Simulation summary

When the B_C defect in monoclinic Ta2TiCN2 in Pm (doped with 16.7% boron) is calculated with DFT-r2SCAN, the lattice constant a is 5.078 Å, the lattice constant b is 2.905 Å, the lattice constant c is 5.274 Å, the mean distance from the doped site to its 5 nearest neighbours is 2.227 Å and the change in volume per atom is 0.633 %.